{"compound": "rhombohedral GaSiTe", "space_group": "R3̄m, rhombohedral", "system": "conduction-band electrons", "method": "HSE06+SOC", "Seebeck coefficient at 900 K and a carrier concentration of 1e+18 cm⁻³ [μV/K]": -642, "Seebeck coefficient at 900 K and a carrier concentration of 1e+19 cm⁻³ [μV/K]": -453, "Seebeck coefficient at 900 K and a carrier concentration of 1e+20 cm⁻³ [μV/K]": -264, "Seebeck coefficient at 900 K and a carrier concentration of 1e+21 cm⁻³ [μV/K]": -121}
{"compound": "TlAgS", "space_group": "Pnma", "system": "electrons", "method": "HSE06+SOC", "Seebeck coefficient at 900 K and a carrier concentration of 1e+18 cm⁻³ [μV/K]": -520, "Seebeck coefficient at 900 K and a carrier concentration of 1e+19 cm⁻³ [μV/K]": -345, "Seebeck coefficient at 900 K and a carrier concentration of 1e+20 cm⁻³ [μV/K]": -165, "Seebeck coefficient at 900 K and a carrier concentration of 1e+21 cm⁻³ [μV/K]": -93}
{"compound": "Ag5AsSe4", "space_group": "P1", "system": "holes", "method": "HSE06+SOC", "Seebeck coefficient at 900 K and a carrier concentration of 1e+18 cm⁻³ [μV/K]": 679, "Seebeck coefficient at 900 K and a carrier concentration of 1e+19 cm⁻³ [μV/K]": 481, "Seebeck coefficient at 900 K and a carrier concentration of 1e+20 cm⁻³ [μV/K]": 286, "Seebeck coefficient at 900 K and a carrier concentration of 1e+21 cm⁻³ [μV/K]": 113}
{"compound": "Bi4Ti3O12", "space_group": "Aea2", "system": "electrons", "method": "r²SCAN+SOC", "Seebeck coefficient at 900 K and a carrier concentration of 1e+18 cm⁻³ [μV/K]": -672, "Seebeck coefficient at 900 K and a carrier concentration of 1e+19 cm⁻³ [μV/K]": -474, "Seebeck coefficient at 900 K and a carrier concentration of 1e+20 cm⁻³ [μV/K]": -281, "Seebeck coefficient at 900 K and a carrier concentration of 1e+21 cm⁻³ [μV/K]": -120}